DFT results

Task: estimate the HSE06 result for an As vacancy near the interface of Al2O3 on In0.5Ga0.5As(110) (9.1 Å into the In0.5Ga0.5As from interface 2, the lower (110) face of In0.5Ga0.5As against Al2O3, at a site bonded to 2 Ga + 2 In) (remark: one site in one model; one charge is only metastable; this method missed its lab check).
Answer: (+1/-1) charge transition level above the VBM of In0.5Ga0.5As 0.65 eV, E_CBM(In0.5Ga0.5As) − ε(+1/-1) -0.13 eV, Fermi level above the amorphous Al2O3 VBM at which charge states +1 and -1 have equal formation energy 4.02 eV, (+1/-1) charge transition level below the CBM of amorphous Al2O3 1.42 eV, (-1/-2) charge transition level above the VBM of In0.5Ga0.5As 1.20 eV and E_CBM(In0.5Ga0.5As) − ε(-1/-2) -0.68 eV